Calculated properties

* two-atom system of uncharged F and Pt in free space, CM-frame energies, classical scattering off the repulsive wall of the lowest electronic state found: scalar-relativistic CCSD(T) (remark: not checked against measurements) momentum-transfer cross section at 100 eV 3.11 Å², momentum-transfer cross section at 300 eV 1.92 Å², momentum-transfer cross section at 1000 eV 1.02 Å², momentum-transfer cross section at 3000 eV 0.503 Å²
* stack of MoS2, MoS2 and WS2 (bottom to top) in AbA BaB CbC stacking, registry given bottom first, anions in caps, strained to a shared lattice constant a: r2SCAN+rVV10 (remark: not checked against measurements) wavefunction weight on layer 2 from the bottom at the conduction band edge Ec 100 %, wavefunction weight on layer 3 from the bottom at the conduction band edge Ec 0.00 %
* a-InGaO (In:Ga = 1:1), In atom (bonded to 4 O; to 5 O without the defect; 3.87 Å from the defect) at an O vacancy (charge 0; the missing O was bonded to 1 In and 2 Ga; nearest metals Ga at 1.5 Å, Ga at 1.6 Å, In at 2.3 Å, In at 3.5 Å and Ga at 3.6 Å): LAK on r2SCAN geometries (remark: such values missed their lab check, which had only other elements; a learned potential made the glass; includes a lasting rearrangement of the glass) ¹¹⁵In quadrupole coupling C_Q (eQV_zz/h) -305 MHz
* amorphous Ta2O5 with 4.7 OH per 100 Å² of surface, HfCl4 adsorbed on a full inhibitor layer of butanethiol (bound by BuSH + OH* → C4H9S* + H2O; 3.1 per nm²), less one molecule per cell,, surface cell area 1.27 nm², p = 10 Pa: transition-state theory on rev-vdW-DF2//r2SCAN+rVV10 (remark: not checked against measurements; one patch of a glass that a learned potential made; the slab has a lower form; with estimated vibrations) log10(equilibrium coverage) of the molecularly adsorbed species at 250 °C, as a fraction of sites and with reactions neglected 0.0
* RuAl6(s) formation via RuCl2(CO)3(g) + 8 Al(CH3)3(g) → RuAl6(s) + 2 AlCl(g) + 3 CO(g) + 24 CH3(g): CCSD(T) with measured sublimation enthalpies and rev-vdW-DF2's formation energy of the solid heat of reaction at 298 K (ΔH) 40.15 eV
* the gas-phase dissociative ionization e⁻ + HNiPr2 → (CH3)2CHNHC(CH3)2⁺ + H + 2 e⁻, parent molecule: diisopropylamine: ωB97M-V//ωB97X-D3(BJ) reaction threshold energy from thermochemistry at 0 K 8.56 eV
* AlN(0001) with 0.75 ML NH2 + 0.25 ML NH3 on the surface Al atoms, reaction Hacac → C5H7O2* + H* (Hacac = acetylacetone (enol)), in-plane cell area 1.00 nm²: optB88-vdW//r2SCAN+rVV10 (remark: r2SCAN+rVV10 missed its lab check on barriers; from a constrained structure, not a true saddle; the polar slab has an unscreened field) activation barrier from the adsorbed state 0.58 eV, apparent barrier (transition state vs. separated reactants) -0.13 eV
* the gas-phase dissociative ionization e⁻ + RuMeF2 → RuF2⁺ + CH3 + 2 e⁻: ωB97M-V//ωB97X-D3(BJ) (remark: not checked against measurements) reaction threshold energy from thermochemistry at 0 K 12.27 eV